Calculated properties

formula & symmetry & functional & electron density of states mass [m_e] & effective density of conduction states at 300 K [per cm³] & distance to the next conduction band [eV] & hole mass [m_e] & hole density of states mass [m_e] & effective density of valence states at 300 K [per cm³] \\
\hline
Li2Ti2CoIrGe2 & P-4m2 & r²SCAN & 7.3 & 5e+20 & 0.11 & 1.7 & 3.0 & 1.3e+20 \\